crystal  symmetry  theory  remark  enthalpy of formation [eV atom⁻¹]
ordered Hf0.5Ti1.5Pd  P4mm, tetragonal  HSE06  doubtful: it includes the strain energy of another functional's geometry  -0.51
Hf4C3N  P4/mmm, tetragonal  PET-MAD-S 1.6 (machine-learned potential)  -  -1.37
CaBi2O6  P-31m  MACE-MPA-0 (machine-learned potential)  -  -1.51
MgSc6Ir5  Immm, orthorhombic  r2SCAN+SOC  doubtful: it includes the strain energy of another functional's geometry  -0.97